First-principles data

Within DFT (r2SCAN), an extra O atom at an interstitial site in a stack of amorphous HfO2 between Ti3AlC(001) electrodes (at interface 1, 9.1 Å from the electrode's outer plane, in amorphous HfO2, 7.2×10¹³ per cm²) (remark: one site in one model) is found to have a Bader electrons gained by the electrode from the defect of -0.24, a net Bader charge of the O atom of -1.28 e and a distance from the O atom to its nearest bonded neighbour, Hf of 1.96 Å.
Within DFT (r2SCAN), interstitial O in a stack of orthorhombic Hf0.5Zr0.5O2 between TiN(111) electrodes (6.7 Å from the electrode's outer plane at interface 1, in the orthorhombic Hf0.5Zr0.5O2, 6.3×10¹³ per cm²) (remark: one site in one model; the defect moves or rebonds away from this site) is found to have a Bader electrons gained by the electrode from the defect of -0.56, a net Bader charge of the O atom of -1.35 e and a distance from the O atom to its nearest bonded neighbour, Zr of 2.05 Å.